PET-MAD-S 1.6+D3(BJ) (machine-learned potential) gives Cu2NaPSe4 (I-42m) (remark: without LO-TO splitting) a top optical phonon of 391 cm-1. r²SCAN gives BiO6Sr2Ta (Fm-3m) a mean electron mass of 0.64 m_e. HSE predicts that As2CaO6 (C2/m) has a calculated smallest direct gap of 5.171 eV and a hole mass (harmonic mean over directions) of 2.534 m_e. SCAN gives ZnGa3 (P-6m2) (on the lattice of ZnAl3) a density of states within about 0.2 eV of the Fermi level of 0.312 states/eV per atom and a mean Fermi velocity of 13.27 10⁵ m/s. PBEsol+D3 predicts that RbAgH2I4 (I222) (remark: doubtful) has a hole mass (harmonic mean over directions) of 0.855 m_e. DFT-LDA gives AsGa2InN2 (P3m1) (+3.6% biaxial strain parallel to (10-10), zero out-of-plane strain) a density of states within about 0.2 eV of the Fermi level of 0.115 states/eV per atom. PBEsol+D3(BJ)-ATM+SOC gives AgCsPo (P4/nmm) (remark: without LO-TO splitting) a top optical phonon of 103 cm-1. As measured, Al3Ni5 (Cmmm) has a density of 6.7 g/cm³. r²SCAN predicts that Al3Ni5 (Cmmm) has a lattice constant a of 6.581 Å, a lattice constant b of 7.393 Å, a lattice constant c of 3.728 Å, a density of 6.855 g/cm³ and a mean distance to the nearest neighbour of 2.429 Å. HSE06@PBE predicts that CuAu-ordered GaAlN2 (P-4m2) (at 16 GPa) has a calculated band gap of 4.63 eV. N12-SX predicts that AlBaCuSi2 (I-4m2) (uniaxial [001] strain of -0.8%) has a density of states within about 0.2 eV of the Fermi level of 0.141 states/eV per atom. HSE predicts that Pt3ZnGa2 (P4/mmm) has an energy of formation of -0.69 eV/atom. PET-OMAD-S (machine-learned potential) gives CdHg3S2Se2 (Cmm2) a shear modulus (Hill average) of 13.83 GPa, a Young's modulus (Hill average) of 38.21 GPa, a Poisson's ratio (Hill average) of 0.382, a longitudinal speed of sound in a polycrystal of 3.163 km/s, a transverse speed of sound in a polycrystal of 1.382 km/s and an elastic Debye temperature of 155.2 K. HSE12+SOC gives AcO6SSc (P312) a calculated band gap of 4.77 eV. SevenNet-l3i5 (machine-learned potential) predicts that HfLaNaO6Sn (R3) has a shear modulus (Hill average) of 63.24 GPa, a Young's modulus (Hill average) of 164.3 GPa, an elastic constant C11 of 260.6 GPa, an elastic constant C12 of 116.4 GPa, an elastic constant C13 of 81.60 GPa and an elastic constant C33 of 179.2 GPa. r²SCAN gives ZnSbP (I212121) (on the lattice of ZnAsP) a lowest optical phonon at the zone centre (negative if imaginary) of 70.72 cm⁻¹. r²SCAN gives As2SeY3 (C2/m) a lattice constant a of 7.095 Å, a lattice constant b of 12.34 Å, a lattice constant c of 4.102 Å, a density of 5.616 g/cm³, a mean distance to the nearest neighbour of 2.872 Å and a mean distance from As to its 6 nearest neighbours of 2.883 Å.